CaLaY<sub>2</sub>Te<sub>4</sub> [P4/mmm] by r2SCAN+rVV10 => modulus of elasticity in shear 30 GPa, Young's modulus of elasticity 76 GPa
Si<sub>7</sub>N<sub>9</sub> [P2<sub>1</sub>/m] by r2SCAN => cell volume per atom 11 A^3/atom
Sr<sub>2</sub>LaCu<sub>3</sub>O<sub>7</sub> [Pmmm] by r2SCAN => magnetic moment 0.0 Bohr magnetons per atom
Na<sub>3</sub>In<sub>2</sub>Hf<sub>4</sub>N<sub>8</sub>F [P3m1], (01-16) slab by r2SCAN => surface energy 1.2 J/m2
TlMn3AuTe4 [Ima2] by HSE06 => calculated energy band gap 1.7 eV
NbBe<sub>2</sub>C<sub>2</sub> [P-3m1], (01-13) slab by r2SCAN => surface energy 1.9 J/m2
Np<sub>2</sub>Cr<sub>2</sub>C<sub>3</sub> [C2/m] by r2SCAN => cell volume per atom 13 A^3/atom
CsTlZrTe2Se [P21/c] by r2SCAN => calculated energy band gap 0.4 eV
NH<sub>4</sub>In<sub>4</sub>I<sub>5</sub> [P-4] by r2SCAN => high-frequency dielectric constant ε<sub>∞</sub> (r2SCAN) 6.08
1T-Ta<sub>2</sub>CS<sub>2</sub> [P-3m1] by r2SCAN => mass density 8.79 g/cm3, formation energy with respect to competing phases -49 meV atom⁻¹, cohesion energy 6.91 eV atom⁻¹, density of states at the Fermi energy 0.25 per eV per atom
TlFeO2 [P212121] by r2SCAN+U => cell volume per atom 16 A^3/atom
Ta4C3P [P63/mmc] by Meep, on r2SCAN+rVV10 => polarization extinction ratio (PER) of the wire grid at 193 nm 26.4 dB, wire-grid polarizer transmittance at 193 nm 29 %
ordered Cu<sub>3</sub>Ge<sub>0.5</sub>Si<sub>0.5</sub> [Fm-3m] by linear response in r2SCAN => electron-phonon coupling constant λ 0.30
Li2Ni6RhH9 [P-31m] by r2SCAN => mass density 6.71 g/cm3, formation energy with respect to competing phases 51 meV atom⁻¹, cohesion energy 3.34 eV atom⁻¹, density of states at the Fermi energy 0.25 per eV per atom
TlCu<sub>2</sub>TaTe<sub>4</sub> [C2], temperature: 600, bands: hse06, carriers: holes, doping: 19 by r2SCAN's bands fitted to HSE06's (with spin-orbit coupling) => SOC-included HSE06 gap of the input bands 1.33 eV
Na2LiBe2F7 [P-421m] by r2SCAN => mass density 2.49 g/cm3, formation energy with respect to competing phases 4 meV atom⁻¹, cohesion energy 4.77 eV atom⁻¹
skutterudite IrP3 [Im-3] by r2SCAN => bulk modulus K 183 GPa
Ca<sub>3</sub>Mg<sub>6</sub>Ge<sub>2</sub>Si<sub>3</sub> [P6<sub>3</sub>/m], (10-11) slab by r2SCAN => surface energy 1.0 J/m2
NaLiCa<sub>4</sub>Sb<sub>2</sub>O<sub>2</sub> [P2/m], (001) slab by r2SCAN+rVV10 => IP 2.8 eV
γ-Y<sub>2</sub>Si<sub>2</sub>O<sub>7</sub> [P2<sub>1</sub>/c], (011) slab by r2SCAN => surface energy 1.3 J/m2
Y<sub>3</sub>NTe<sub>3</sub> [P2<sub>1</sub>/c] by r2SCAN's bands fitted to HSE06's (with spin-orbit coupling) => SOC-included HSE06 gap of the input bands 1.60 eV
RuW<sub>2</sub>Te<sub>4</sub> [P-1] by r2SCAN+rVV10 => mass density 9.21 g/cm3, formation energy with respect to competing phases 17 meV atom⁻¹, cohesion energy 5.00 eV atom⁻¹
TlBiHf<sub>2</sub>(BO<sub>3</sub>)<sub>4</sub> [R-3], temperature: 300 by Boltzmann equation in r2SCAN => mean κ<sub>lat</sub> at room temperature obtained by solving the phonon Boltzmann equation with r2SCAN force constants 1.61 W/mK, smallest eigenvalue of the κ<sub>L</sub> tensor at room temperature (r2SCAN-BTE) 0.64 W/mK, highest-to-lowest directional ratio of lattice thermal conductivity κ<sub>l</sub> at room temperature obtained by solving the BTE with r2SCAN force constants 3.30, average frequency-normalised phonon broadening at room temperature at the r2SCAN level 3.6 %, fractional contribution of intermode tunnelling to κ<sub>ph</sub> at room temperature from the phonon Boltzmann equation in r2SCAN 19.39 %
MgNbB<sub>4</sub> [P6/mmm], spin-orbit: if heavy by r2SCAN with the coupling to phonons => r2SCAN electronic specific heat coefficient γ, including any spin-orbit correction 7.06 mJ/(mol K²)